Calculated properties

[r²SCAN+rVV10] a-SiO2 with 4.1 F/nm², etch step (*O)SiF3 + F(g) → *O• + SiF4(g) (F• breaking the last Si-O back bond, from the Si side; once the site has reacted with 2 HF), one Si at the site coordinated before the step to F at 1.56, 1.57 and 1.57 Å and O at 1.60 Å, 1.45 nm² simulation cell (remark: one patch of a glass that a learned potential made; one site of one small amorphous model; the surface is metastable, as it has a lower form): zero-point energy correction to the pre-reaction adsorption energy = 0.01 eV, zero-point correction to ΔEr, non-interacting reactants to non-interacting products = -0.01 eV